- SnGeO3 in R-3: r2SCAN (remark: without LO-TO splitting) highest-frequency Γ mode without LO–TO splitting 882 cm^-1
- NaBO2 in R-3c: r2SCAN highest LO frequency of the IR-active modes 1561 cm^-1